DFT results

Q: What does r²SCAN give for the (11-1) surface of Tl$_{8}$HfTi$_{7}$W$_{8}$O$_{40}$F$_{8}$ (space group Cm, monoclinic)?
A: The surface energy per unit area is 0.6 J/m2.

Q: What does r2SCANh give for Lu$_{15}$BiO$_{16}$Se$_{8}$ (space group Cm, monoclinic)?
A: The total magnetic moment per atom is 0.0 μ_B/atom.

Q: What does r2SCAN+rVV10 give for the (010) surface of PbSbO$_{2}$I (space group Cmcm, orthorhombic)?
A: The surface energy per unit area is 0.4 J/m2.

Task: estimate the r²SCAN result for a neutral O vacancy (Vac$_\text{O}$) in scheelite-type LuVO$_{4}$ (space group I4$_{1}$/a, tetragonal).
Answer: change in total cell magnetization due to one vacancy 2 Bohr magnetons